clean (010)-oriented NiSi surface (Pnma convention, b shorter than a and c), I atom (bonded to Si) of intact adsorbed SiI4, adsorbed at an areal density of 0.89/nm² by r2SCAN+rVV10 (remark: the thin slab distorts; the surface is metastable, as it has a lower form; partly dissociated, with a bond stretched by over 18%; at best metastable, as a reacted form is lower) → iodine–silicon bond length 2.48 Å, height relative to the topmost heavy atom of the surface before adsorption 4.4 Å